Computed values

bare Ru(0001) surface, reaction [CH3S]* + Ru(EtCp)2 → EtCp* + [CH3S]Ru(EtCp) (Ru(EtCp)2 = bis(ethylcyclopentadienyl)ruthenium) at a full inhibitor layer of methanethiol (bound by MeSH → CH3S* + ½ H2; 6.3 per nm²), less one molecule per cell,, 1.57 nm² surface unit cell by optB88-vdW//r2SCAN+rVV10 (remark: not checked against measurements) -> energy of the separated products relative to the separated reactants 3.51 eV